DFT results

[DFT (r2SCAN)] orthorhombic Cu(PF6)F [Imma]: me*[100] = 6.4 mₑ, b-axis electron effective mass = 35 mₑ
[DFT (r2SCAN)] trigonal Y2PdPt3In2 [P3m1]: plasma frequency ωp = 4.63 eV, root mean square (RMS) electron velocity on the Fermi surface = 5.34 ×10⁵ m/s, ρλ = 13.6 ×10⁻¹⁶ Ω m², smallest principal plasma frequency = 3.83 eV, max. plasma freq. = 4.98 eV, ρλ product along the best axis = 11.9 ×10⁻¹⁶ Ω m²
[r²SCAN+U] monoclinic EuNiF5 [C2/c]: mh at 2° to the (100) plane normal = 6.1 mₑ, mh* (∥ b) = 48 mₑ
[r²SCAN+rVV10] orthorhombic Na2TeCl5 [Cmcm]: DOS at EF = 0.064 per eV per atom
[r²SCAN+rVV10 shifted to the HSE06 gap] monoclinic C3H6Cl4CuN2O [P21/c]: static refractive index n(0) = 1.72, optical dielectric constant = 2.98, refractive index at a wavelength of 589 nm = 1.76, long-wavelength refractive-index anisotropy = 0.163, birefringence value (Δn) at λ = 589 nm = 0.180, Abbe coefficient = 26
[DFT (r2SCAN)] tetragonal Ti6MnFe [I4/mmm]: average volume per atom = 15 Å³ per atom
[DFT (r2SCAN)] trigonal Rb3BiSb2O6 [P-3m1]: energy separation ΔE to the next valence band = 1.32 eV
[DFT (r2SCAN)] tetragonal Hf3Cu4Si6 [I4/mmm]: small-sphere absorption in water over the 400–700 nm range = 13 μm²/μm³, small-sphere absorption in water over the 700–1350 nm range = 4.5 μm²/μm³